Computed values

We ran PBE+D3(BJ) on a 2D slab of monoclinic Nb2TaSe6 (space group C2/m) (2 layers) and found that its density of states within about 0.2 eV of the Fermi energy is 0.515 states/eV per atom.
When rocksalt MnO is calculated with optB88-vdW (remark: not the ground state), the density of states within about 0.2 eV of the Fermi energy is 0.479 states/eV per atom, the Fermi-surface average of vF is 3.552 10⁵ m/s, the spin polarization ratio near the Fermi energy is 39.09 % and the highest spin magnetic moment among all atomic sites is 4.380 Bohr magnetons. In experiments on MnO (Fm-3m), the ordered moment is 5 μB (for Mn, neutron diffraction).
When the (10-10) surface of dhcp Co (space group P63/mmc) (8.6 Å film) is calculated with DFT-LDA, the density of states within about 0.2 eV of the Fermi energy is 1.072 states/eV per atom, the spin polarization ratio near the Fermi energy is -66.95 % and the highest spin magnetic moment among all atomic sites is 1.764 Bohr magnetons.
When the (11-20) surface of rhombohedral Zr2CN (space group R-3m) (9.8 Å film) is calculated with r2SCAN meta-GGA, the density of states within about 0.2 eV of the Fermi energy is 0.374 states/eV per atom.
We ran DFT-LDA on the (001) surface of rocksalt NbC (11.1 Å film) and found that its density of states within about 0.2 eV of the Fermi energy is 0.362 states/eV per atom.
When L12 Ni3Ti is calculated with r2SCAN+rVV10, the density of states within about 0.2 eV of the Fermi energy is 0.388 states/eV per atom and the Fermi-surface average of vF is 2.160 10⁵ m/s.
When the (110) surface of YCu2Er (space group Fm-3m) (4.8 Å film) is calculated with DFT (PBEsol), the density of states within about 0.2 eV of the Fermi energy is 2.198 states/eV per atom, the spin polarization ratio near the Fermi energy is -58.46 % and the highest spin magnetic moment among all atomic sites is 2.400 Bohr magnetons.
We ran DFT (PBE) on the (100) surface of orthorhombic VOTe (space group Cmmm) (9.6 Å film) and found that its density of states within about 0.2 eV of the Fermi energy is 0.631 states/eV per atom, its spin polarization ratio near the Fermi energy is 73.67 % and its highest spin magnetic moment among all atomic sites is 1.649 Bohr magnetons.
We ran WC on the (11-20) surface of hexagonal CoMn (space group P-6m2) (7.3 Å film) (remark: doubtful) and found that its density of states within about 0.2 eV of the Fermi energy is 1.972 states/eV per atom.
We ran r2SCAN meta-GGA on hexagonal ZnPd2La (space group P63/mmc) and found that its density of states within about 0.2 eV of the Fermi energy is 0.403 states/eV per atom.
When purple gold (AuAl2) is calculated with DFT (PBEsol), the density of states within about 0.2 eV of the Fermi energy is 0.301 states/eV per atom and the Fermi-surface average of vF is 10.96 10⁵ m/s.
We ran DFT (PBE) on the (11-20) surface of hexagonal EuGe2 (space group P6/mmm) (8.8 Å film) (remark: doubtful) and found that its density of states within about 0.2 eV of the Fermi energy is 1.041 states/eV per atom and its spin polarization ratio near the Fermi energy is 59.17 %.
When the (110) surface of CsCl-type CoSi (5.8 Å film) is calculated with DFT (PBE), the density of states within about 0.2 eV of the Fermi energy is 0.602 states/eV per atom, the spin polarization ratio near the Fermi energy is 3.81 % and the highest spin magnetic moment among all atomic sites is 0.243 Bohr magnetons.
We ran DFT (PBEsol) on the (001) surface of Ni3Al4 (space group C2/m) (4.5 Å film) and found that its density of states within about 0.2 eV of the Fermi energy is 0.603 states/eV per atom.
When a (001) film of LiZn (about 7 Å thick, with Cd for the outermost Li) is calculated with WC (remark: doubtful), the density of states within about 0.2 eV of the Fermi energy is 0.311 states/eV per atom.
When the (11-20) surface of RuCoNiGe6 (space group P3m1) (8.1 Å film) is calculated with r2SCAN meta-GGA, the density of states within about 0.2 eV of the Fermi energy is 0.575 states/eV per atom.
When the (100) surface of Hf4PdCd (space group C2/m) (5.9 Å film) is calculated with r2SCAN meta-GGA, the density of states within about 0.2 eV of the Fermi energy is 1.927 states/eV per atom.
When CeLaTe6 (space group Amm2) is calculated with PBE+D3(BJ) (remark: doubtful), the density of states within about 0.2 eV of the Fermi energy is 0.757 states/eV per atom and the spin polarization ratio near the Fermi energy is 64.55 %.
When a 2D slab of monoclinic SnTiS4 (space group C2/m) (1 layer) is calculated with DFT-LDA, the density of states within about 0.2 eV of the Fermi energy is 0.163 states/eV per atom.
When MgBC (space group P-6m2) is calculated with DFT (PBE), the density of states within about 0.2 eV of the Fermi energy is 0.167 states/eV per atom and the Fermi-surface average of vF is 11.35 10⁵ m/s.
We ran DFT (PBE) on the (001) surface of cubic ZrB12 (space group Fm-3m) (11.1 Å film) and found that its density of states within about 0.2 eV of the Fermi energy is 0.166 states/eV per atom.
We ran r2SCAN+D3(BJ) on a sheet of TaWS4 (space group Pm) (2 layers) and found that its density of states within about 0.2 eV of the Fermi energy is 0.379 states/eV per atom.
We ran optB86b-vdW on monoclinic CoGe (space group C2/m) and found that its density of states within about 0.2 eV of the Fermi energy is 0.570 states/eV per atom.
We ran DFT (PBE) on the (110) surface of ZrTi2N3 (space group I4/mmm) (4.4 Å film) and found that its density of states within about 0.2 eV of the Fermi energy is 0.498 states/eV per atom.
We ran PW91 on the (100) surface of TiNbSi2 (space group Immm) (7.1 Å film) and found that its density of states within about 0.2 eV of the Fermi energy is 0.694 states/eV per atom.
We ran r2SCAN meta-GGA on D022 Al3Nb and found that its density of states within about 0.2 eV of the Fermi energy is 0.116 states/eV per atom.
When the (111) surface of Cu3Au-type LiAu3 (4.6 Å film) is calculated with DFT (PBE) (remark: doubtful), the density of states within about 0.2 eV of the Fermi energy is 0.242 states/eV per atom.
When rhombohedral TaHfC2 (space group R-3m) is calculated with r2SCAN meta-GGA, the density of states within about 0.2 eV of the Fermi energy is 0.268 states/eV per atom and the Fermi-surface average of vF is 7.879 10⁵ m/s.
When the (010) surface of orthorhombic Ni2Ge (7.7 Å film) is calculated with rVV10, the density of states within about 0.2 eV of the Fermi energy is 0.657 states/eV per atom.
We ran r2SCAN meta-GGA on the (10-11) surface of alpha-MoB2 (10.2 Å film) and found that its density of states within about 0.2 eV of the Fermi energy is 0.346 states/eV per atom.
We ran MS2 on a 2D slab of trigonal HfSeTe (space group P3m1) (2 layers) and found that its density of states within about 0.2 eV of the Fermi energy is 0.204 states/eV per atom.
When a slab model of the (010) surface of FeSb2 (about 13 Å thick, with As for the outermost Sb) is calculated with DFT-LDA, the density of states within about 0.2 eV of the Fermi energy is 0.667 states/eV per atom, the spin polarization ratio near the Fermi energy is -12.55 % and the highest spin magnetic moment among all atomic sites is 0.964 Bohr magnetons.